Simulation summary

| formula | symmetry | method | E_f [eV atom⁻¹] |
|---|---|---|---|
| LiPa9 | C2/m | r2SCAN meta-GGA | 0.03 |